Computed values

amorphous HfO2 with 6.7×10¹⁴ OH/cm², reaction O-H* + HfCp(OMe)3 → O-Hf(OMe)3* + CpH (HfCp(OMe)3 = (cyclopentadienyl)trimethoxohafnium) at a full inhibitor layer of aniline (bound by aniline + OH* → C6H6N* + H2O; 4.2 per nm²), lateral cell area 1.19 nm², under 10 Pa of gas by transition-state theory on optB88-vdW//r²SCAN+rVV10 (remark: not checked against measurements; from a constrained structure, not a true saddle; one patch of a glass that a learned potential made; with estimated vibrations) => lg(k/s⁻¹) for the reaction starting from the adsorbed state, 250 °C -25.5